DFT results

Q: What does mBEEF give for CdPbSe3Sn2Te (C2) (remark: doubtful: it includes the strain energy of another functional's geometry)?
A: The E − E(Pmmm ordering) is -1.127 meV atom⁻¹.